Simulation summary

When the aqueous etching reaction in which HF acts with ethanoic acid to split the Si–N bond of SiF3-NHSiH3 (a model cluster for Si3N4) (3 additional explicit water molecules, 1 M preassociated etchant, associative pathway) is calculated with B3LYP-D4/C-PCM (remark: this method missed its lab check; ωB97M-V's Si-N barriers are far below those from measured etch rates), the increase in Gibbs energy at 25 °C across the pair of points setting the barrier in ωB97M-V is 43.6 kJ/mol.
When the aqueous cleavage of the Si-O bond of Si(OSiH3)2(OH)-OSiH3 (a cluster model of SiO2) by HF with H3O⁺ (3 further explicit waters, etchant at 1 mol/L, its parts already together, associative path) is calculated with B3LYP-D4/C-PCM (remark: this method missed its lab check), the increase in Gibbs energy at 25 °C across the pair of points setting the barrier in ωB97M-V is 75.7 kJ/mol.